DFT results

Calculations on a molybdenum-for-hafnium substitution in monoclinic HfO2 (space group P2_1/c, monoclinic) (charge -1, spin 3/2, about C1 symmetry, nucleus: O with 3 Hf at 2.12 to 2.24 Å and 1 Mo at 2.23 Å, 2.23 Å from the atom with the most spin) with r2SCAN on HSE06 geometries (remark: in a test radical the isotropic part was over 25% off the all-electron value) yield a ¹⁷O Fermi contact term of -6.10 MHz and a ¹⁷O anisotropic hfi parameter (A∥ − a)/2 of 1.24 MHz. Calculations on an oxygen vacancy next to a carbon-for-silicon substitution in alpha-quartz SiO2 (space group P3_221, trigonal) (charge -1, spin 1/2, about C1 symmetry, nucleus: O with 1 C at 1.35 Å and 1 Si at 1.69 Å, 1.35 Å from the atom with the most spin) with HSE06 yield a ¹⁷O Fermi contact term of -29.0 MHz, a ¹⁷O anisotropic hfi parameter (A∥ − a)/2 of -18.4 MHz, a CQ(¹⁷O) of -9.16 MHz, a η_EFG of 0.30, a spin-up minus spin-down electron count in the atom's Voronoi cell of 0.098 electrons and a net s-electron spin within the atom's projector augmented-wave sphere of 0.003 electrons. With r2SCAN on HSE06 geometries, we obtain for a carbon-for-aluminum substitution in α-Al2O3 (charge +3, spin 1, about C1 symmetry, nucleus: O with 3 Al at 1.79 to 1.86 Å, 2.67 Å from the atom with the most spin) (remark: in a test radical the isotropic part was over 25% off the all-electron value) a ¹⁷O Fermi contact term of -7.63 MHz and a ¹⁷O anisotropic hfi parameter (A∥ − a)/2 of -5.79 MHz. With r2SCAN on HSE06 geometries, we obtain for interstitial oxygen next to interstitial oxygen in monoclinic ZrO2 (charge +1, spin 1/2, about C1 symmetry, nucleus: O with 3 Zr at 2.06 to 2.14 Å and 1 O at 2.28 Å, 2.28 Å from the atom with the most spin) (remark: in a test radical the isotropic part was over 25% off the all-electron value) a ¹⁷O Fermi contact term of -27.6 MHz and a ¹⁷O anisotropic hfi parameter (A∥ − a)/2 of -20.0 MHz.